{"compound": "SiHMe3 adsorbed on Ge(100)-(2×1), with one OH and one H on each dimer, and every OH on the same side of the row", "system": "coverage 0.78 per nm², reacted: split into SiC3H10O (with OH from the surface, unbound) and H (on Ge), 1 Si-H bond opened", "method": "r2SCAN+rVV10", "remark": "not checked against measurements; other products may be lower", "ΔE_ads, reactive, from the gas phase (exothermic < 0) [eV]": -1.42}
{"compound": "SiH3Cl on clean monoclinic HfO2(-111)", "system": "coverage 0.76 per nm², reacted: split into SiH3 (on O) and Cl (on Hf), 1 Si-Cl bond opened", "method": "ωB97M-V//r2SCAN+rVV10", "remark": "not checked against measurements; other products may be lower", "ΔE_ads, reactive, from the gas phase (exothermic < 0) [eV]": -2.53}
{"compound": "OH adsorbed on GaN(10-10), with one OH on each top Ga and one H on each top N", "system": "coverage 1.01 per nm², reacted: OH2 (with H from the surface, unbound)", "method": "r2SCAN+rVV10", "remark": "not checked against measurements; other products may be lower", "ΔE_ads, reactive, from the gas phase (exothermic < 0) [eV]": -1.13}
{"compound": "SiH2(NEt2)2 adsorbed on chlorinated rutile TiO2(110), with 2.6 terminal Cl and 2.6 bridging Cl per nm²", "system": "coverage 0.44 per nm², reacted: its Si on 1 O, rearranged, and in the adsorbate 1 Si-H bond opened and 1 N-H bond formed", "method": "rev-vdW-DF2//r2SCAN+rVV10", "remark": "not checked against measurements; depends on the slab's thickness; other products may be lower", "ΔE_ads, reactive, from the gas phase (exothermic < 0) [eV]": -2.77}
{"compound": "TaCl5 adsorbate on a clean AlN(10-10) substrate", "system": "coverage 1.08 per nm², reacted: split into TaCl4 (on Al and N) and Cl (on Al), 1 Ta-Cl bond opened", "method": "ωB97M-V//r2SCAN+rVV10", "remark": "not checked against measurements; other products may be lower", "ΔE_ads, reactive, from the gas phase (exothermic < 0) [eV]": -6.19}